Calculated properties

At the LAK ΔSCF on r2SCAN geometries level, a Hf atom (bonded to 6 O at 2.04 to 2.16 Å; 3.4 Å into the monoclinic HfO2(010) from the electrode's outer plane) in a stack of TiN(001)/m-HfO2(010)/TiN(001) stack with 3.7 extra O atoms per nm² (remark: atoms' shifts narrowly missed their lab check; one small model of the interface; a final state screened by an electron from the metal, up to 1 eV under the poorly screened one; the oxide's binding energies are probably too high) shows an offset of the solid's Fermi-referenced Hf 4f binding energy from the vacuum-referenced Hf 4f ionization energy of gaseous HfF4 of -8.16 eV.